DFT results

[ωB97M-V/SMD//B3LYP-D4 with no outer waters] aqueous [As(C4H2O6)(OH)3]²⁻ ion, octahedral, singlet, ligand bound by 2 alcohol O and 1 carboxyl O; ligand, in any protonation state: L-tartrate: E(HOMO) = -9.187 eV, E(LUMO) (may correspond to a diffuse state) = 0.796 eV, solvation energy from a continuum solvent model = -790.7 kJ/mol, dipole moment about the center of mass = 9.28 D